[r²SCAN+D4] (010) LaPTe surface [Pnma], 10.1 Å thick: surface energy per unit area = 0.9 J/m2
[r2SCAN] LaScAl4 [Pmma], Cd on the Al site (site 1 of 3), sublattice concentration 1/16: lattice constant a = 5.524 Å, b-axis lattice constant = 5.615 Å, lattice constant c = 7.892 Å, doped-site bond distance d_avg, averaged over the 6 nearest neighbours = 2.783 Å, relative change in volume per atom = 1.141 %
[HSE06] Sc3Pd2In3 [P-62m]: DOS near E_F (about ±0.2 eV) = 0.465 states/eV per atom
[HSE06] BeZn2Te3, thin film exposing the (100) face, around 8 Å thick, {110} surface in the parent cubic setting: computed direct band gap = 2.843 eV
[r2SCAN] CdZnSi2As4 [I-4]: elastic modulus C33 = 103.5 GPa, elastic modulus C44 = 54.31 GPa, VRH Poisson's ratio = 0.262, speed of sound (longitudinal, polycrystalline) = 5.090 km/s, shear sound speed (polycrystalline) = 2.891 km/s, Debye temperature from elastic constants = 337.9 K
[PBEsol+DMFT] barium iron tantalate [Fm-3m] (remark: not the ground state): largest local d moment surviving at long times in the paramagnet = 4.717 Bohr magnetons, max. instantaneous d moment = 4.743 Bohr magnetons
[PBEsol] HfZr3Pd2 [P4mm]: lowest q = 0 optical phonon frequency ν_opt (minus sign if imaginary) = 71.61 1/cm
[PBEsol] ZnBi2F12, sheet (remark: doubtful): computed largest energy gap near the Fermi level = 4.322 eV